PET-OMat-S (machine-learned potential) gives GeVN2 (R-3m) a heat of formation of -0.14 eV/atom.
PET-OMat-S (machine-learned potential) predicts that GaBNP (Pmm2) (remark: doubtful: it includes the strain energy of another functional's geometry) has a heat of formation of 0.45 eV/atom.
PBEsol predicts that MgCaZn2O4 (P-42m) (remark: doubtful: it includes the strain energy of another functional's geometry) has a heat of formation of -2.09 eV/atom.
PBE+D3(BJ) predicts that HfSnSSe3 (P3m1) has a heat of formation of -0.93 eV/atom.
PBE gives FeInLi2Se4 (F222) a heat of formation of -0.61 eV/atom.
LDA gives GeScSbS4 (R3m) a heat of formation of -0.93 eV/atom.
LDA predicts that Mo6LuS8 (R-3) has a heat of formation of -1.08 eV/atom.
PBE predicts that CdCaC2O6 (R-3) has a heat of formation of -1.84 eV/atom.
rSCAN predicts that CdSiSe2 (P-6m2) (remark: doubtful: it includes the strain energy of another functional's geometry) has a heat of formation of -0.06 eV/atom.
PBE predicts that Mo4GaCP2 (P-3m1) has a heat of formation of -0.25 eV/atom.
BLYP predicts that WCoGe (P3112) has a heat of formation of 0.29 eV/atom.
PBEsol predicts that ZrZnCu2Se4 (I-42m) has a heat of formation of -0.59 eV/atom.
PBEsol gives RuTiO3 (R3c) a heat of formation of -2.10 eV/atom.
rev-vdW-DF2 predicts that Sn5CdO6 (P4mm) has a heat of formation of -1.32 eV/atom.
SevenNet-0 (machine-learned potential) predicts that H2TaNbO6 (R32) has a heat of formation of -1.95 eV/atom.
PBE predicts that TaSbO (C2/m) (remark: doubtful: it includes the strain energy of another functional's geometry) has a heat of formation of -0.98 eV/atom.
MS2 gives IrRuO4 (Cmmm) (remark: doubtful: it includes the strain energy of another functional's geometry) a heat of formation of -0.93 eV/atom.
r²SCAN+rVV10 gives Bi2Sn6AuNi (C2) a heat of formation of 0.01 eV/atom.
SevenNet-0 (machine-learned potential) predicts that SnAl2Ba3O8 (Cm) has a heat of formation of -2.52 eV/atom.
PBE gives AsGa3N4 (P3m1) a heat of formation of -0.02 eV/atom.
SevenNet-l3i5 (machine-learned potential) predicts that InKS2 (R-3m) has a heat of formation of -0.92 eV/atom.
PBEsol predicts that ordered W0.5Mo0.5N (P-3m1) has a heat of formation of -0.51 eV/atom.
r²SCAN gives NiPtIr2 (Pmmm) a heat of formation of 0.09 eV/atom.
PBE predicts that YScInN3 (P3m1) has a heat of formation of -1.06 eV/atom.